Simulation summary

Formula, Space group, Functional, Result
LiSbSe2, C2/c, DFT (r2SCAN), computed band gap 0.2 eV
Sc2IrPd, Fm-3m, DFT (r2SCAN), computed band gap 0.0 eV
LiBaSb, Pnma, "r²SCAN+rVV10, averaged at 300 K", direction-averaged hole mass 0.51 m_e
LiMgBS3, P6322, DFT (r2SCAN), net spin moment 0.0 μB per atom